Calculated properties

We ran PBE on YSc₄AlN₆ (yttrium scandium aluminum nitride) [C2/m] and found that its mixing energy relative to YSc₅N₆ and YAl₅N₆ in the C2/m structure is 57.24 meV atom⁻¹. We ran MACE-MPA-0 (machine-learned potential) on YSc₂Al₃N₆ (yttrium scandium aluminum nitride) [Cm] (remark: doubtful: the cell and its end members may not have kept one structure) and found that its mixing energy relative to YSc₅N₆ and YAl₅N₆ in the C2/m structure is 92.85 meV atom⁻¹. We ran LDA on YScAl₄N₆ (yttrium scandium aluminum nitride) [Cm] (remark: doubtful: it includes the strain energy of another functional's geometry) and found that its mixing energy relative to YSc₅N₆ and YAl₅N₆ in the C2/m structure is 66.16 meV atom⁻¹.